{"compound": "reaction AlH3(N(CH3)3)* → AlH3* + N(CH3)3* on Mo(110) precovered with 2.9 (CH3)3CN per nm²", "system": "lateral cell area: 1.75 nm²", "method": "rev-vdW-DF2", "remark": "this method missed its lab check on clean surfaces' barriers; it may split as it lands; only an estimate, as no saddle converged", "activation barrier from the adsorbed reactant [eV]": 1.23}
{"compound": "CHCHCHCHCHCO* fragmentation step giving CHCHCHCHCH* + CO* on an Rh(100) slab", "method": "optB88-vdW//rev-vdW-DF2", "remark": "the same calculation in rev-vdW-DF2 missed its lab check", "activation barrier from the adsorbed reactant [eV]": 0.64}